DFT results

crystal  symmetry  method  result
HfSe3  Cmcm  r2SCAN+rVV10  electron mass (along a) 0.13 m_e; electron mass (along b) 2.0 m_e; electron mass (along c) 4.2 m_e
CsKNaSb  P-3m1  r2SCAN+rVV10  distance to the next valence band 0.00 eV
Ag2CdGeS4  Pmn21  r2SCAN meta-GGA  field gradient Vzz (Ag) 4.38 ×10²¹ V/m²; field gradient's asymmetry (Ag) 0.77; field gradient Vzz (Cd) 2.72 ×10²¹ V/m²; field gradient's asymmetry (Cd) 0.39; field gradient Vzz (Ge) 0.66 ×10²¹ V/m²; field gradient's asymmetry (Ge) 0.51
Na3Pa3UN8  R-3m  r2SCAN meta-GGA  field gradient Vzz (U) 93.3 ×10²¹ V/m²; field gradient's asymmetry (U) 0.00